SnO2 (amorphous), reaction Sn-O + HCl → Sn-Cl + H-O of one molecule with one Sn-O bond, in the product structure for one 1.92 Å bond of the attacked SnO6 unit, selected for low transition-state energy, the leaving O bridging 2 Sn at an angle of 140°
functional: r²SCAN+rVV10
remark: a learned potential made the glass; other bonds change too; the molecule falls apart with no barrier; the attacked bond doesn't fully break
distance of the departing oxygen atom from the attacked tin atom: 2.07 Å
distance of the molecule's chlorine atom from the attacked tin atom: 2.45 Å
d(Cl_molecule–H_transferred): 3.74 Å
distance between the leaving O and the transferred H: 0.98 Å